DFT results

BLYP run on tetragonal Al2Cu2NiIrAg2 (P-4m2) finished: electronic DOS in a window of about ±0.2 eV centered on the Fermi energy = 0.360 states/eV per atom
SCAN+rVV10 run on tetragonal La-Y-Ag-Al compound LaYAgAl (P4mm), using the LaYAgZn cell parameters finished: electronic DOS in a window of about ±0.2 eV centered on the Fermi energy = 0.730 states/eV per atom, mean magnitude of the group velocity on the Fermi surface = 3.125 10⁵ m/s
HSE run on Sc4Te3 (R-3m), on the lattice of Sc4Se3 finished: electronic DOS in a window of about ±0.2 eV centered on the Fermi energy = 0.354 states/eV per atom
N12 run on trigonal InAl3P3Bi (P3m1), under 3 GPa finished: electronic DOS in a window of about ±0.2 eV centered on the Fermi energy = 0.124 states/eV per atom
r2SCAN+SOC run on NbRhSb (F-43m) finished: electronic DOS in a window of about ±0.2 eV centered on the Fermi energy = 1.397 states/eV per atom
r2SCAN+rVV10 run on Mo2TiS3Se3 (R3) finished: electronic DOS in a window of about ±0.2 eV centered on the Fermi energy = 0.443 states/eV per atom
optPBE-vdW run on ScAuSn (P63mc) finished: electronic DOS in a window of about ±0.2 eV centered on the Fermi energy = 0.258 states/eV per atom
GGA-PBEsol run on trigonal Ba-La-Pd-Ga compound BaLaPd2Ga2 (P-3m1) finished: electronic DOS in a window of about ±0.2 eV centered on the Fermi energy = 0.706 states/eV per atom, isotropically averaged Drude plasma energy = 4.110 eV, intraband plasma frequency ωp (E ∥ ab) = 4.699 eV, direction-averaged ρλ = 16.68 10⁻¹⁶ Ω m², ρλ perpendicular to the c-axis = 13.13 10⁻¹⁶ Ω m², ρλ along the c-axis = 36.39 10⁻¹⁶ Ω m²